NaN3 (01-12) [R-3m]/Bi2O2Se (101) [I4/mmm] interface by r2SCAN+rVV10 → work of separation W_sep 0.308 J m-2, minimum distance across the interface d_min 2.51 angstrom, interface dipole barrier -0.196 eV